First-principles data

With hybrid DFT (HSE06), we obtain for a Mn atom occupying a Hf lattice site in tetragonal hafnium(IV) silicate (HfSiO₄) (I4₁/amd) (1/6 substitution) (remark: doubtful) a calculated largest eigenvalue gap in the neighborhood of the Fermi level of 1.869 eV. Experiment gives undoped HfSiO4 (amorphous) a band gap of 6.0 eV. Calculations on a C atom occupying a N lattice site in hexagonal Ca₃WN₃ (calcium tungsten nitride) (P6₃/m) (1/12 substitution) with DFT (r2SCAN) yield a substitution energy E_sub of 1.9 eV. With r2SCAN+SOC, we obtain for a Si atom occupying a C lattice site (site 2 of 3) in monoclinic C3 N4 Zr7 (Cm) (1/9 substitution) (remark: doubtful: it includes the strain energy of another functional's geometry) a substitution energy E_sub of 3.6 eV. With PET-OMat-S (machine-learned potential), we obtain for a neutral Al vacancy in Hf2Ti2Al3 (Cmmm) (28-atom cell, from the pure elements) an energy of formation of 2.5 eV. With DFT (r2SCAN), we obtain for a neutral vacancy on the Nb sublattice in tetragonal Nb-Cr-Mn compound Nb₂CrMn (P4/mmm) (32-atom simulation cell) a N(E) within ~0.4 eV of EF of 0.968 states/eV per atom. With r2SCAN+rVV10, we obtain for a (110)-oriented tetragonal Ti-Ag compound Ti₂Ag₅ surface (I4/mmm) (film 10.2 angstroms in thickness) a work function of 4.0 eV. With PBEsol+SOC, we obtain for the (101) surface of Fe2CoB2 (P4/mbm) (3.8 Å film) a net spin moment of 1.0 μ_B/atom. Calculations on a neutral vacancy on the Te sublattice (site 2 of 2) in triclinic Sb1 Si2 Te3 Y6 (P1̄) (36-atom simulation cell) with DFT (r2SCAN) yield a N(E) within ~0.4 eV of EF of 0.307 states/eV per atom. Calculations on a neutral P-on-As antisite in Fr2AsP2 (Fmmm) (30-atom cell, from the pure elements) with PET-MAD-S 1.6 (machine-learned potential) yield an energy of formation of -0.3 eV. With WC, we obtain for tetragonal Ti-Pt-Cu compound TiPt₂Cu (I4/mmm) a N(E) within ~0.4 eV of EF of 0.420 states/eV per atom. With r2SCAN+rVV10, we obtain for an As atom occupying a Se lattice site (next to 3 Pt) in monoclinic Pt2 S2 Se4 Sn1 (C2/m) (1/12 substitution) a lattice parameter a of 12.54 Å, a lattice constant b of 3.740 Å, a unit-cell edge length c of 8.334 Å, an average of the 3 shortest interatomic distances from the doping site of 2.490 Å and a volume change per atom of -3.229 %. Calculations on a neutral vacancy on the Pt sublattice (4-fold site) in tetragonal CaPt₂AlSi (calcium platinum aluminum silicide) (P4/nmm) (pure-element reservoirs, 30-atom supercell) with hybrid DFT (HSE06) (remark: doubtful: it includes the strain energy of another functional's geometry) yield an energy of formation of 2.0 eV.